Simulation summary

- α-cristobalite SiO2(101) with 4.9 NH2 per nm², etch step (*O)3SiF + HF(g) + H2O(g) → (*O)2SiF2 + *OH + H2O(g) (HF breaking the Si-O back bond, with H2O as the proton's relay), 1.63 nm² cell: HSE06-D3(BJ)//r2SCAN+rVV10 with a ωB97M-V cluster correction (remark: r2SCAN+rVV10 missed its lab check on barriers; the surface is metastable, as it has a lower form) E_TS (relative to separated reactants) 0.21 eV, ΔE‡_rev (adsorbed products → TS) 0.55 eV